Computed values

PW91 run on Ga2Al2PN3 (space group I-42m, no. 121) (remark: doubtful: it includes the strain energy of another functional's geometry) finished: mixing enthalpy with respect to P-4m2 GaAlP2 and P-4m2 GaAlN2 = 212.5 meV/atom
PW91 run on Ga2Al2P3N (space group I-42m, no. 121) (remark: doubtful: it includes the strain energy of another functional's geometry) finished: mixing enthalpy with respect to P-4m2 GaAlP2 and P-4m2 GaAlN2 = 133.4 meV/atom
revTPSS run on GaAlPN (space group I212121, no. 24) (remark: doubtful: it includes the strain energy of another functional's geometry) finished: mixing enthalpy with respect to P-4m2 GaAlP2 and P-4m2 GaAlN2 = 134.1 meV/atom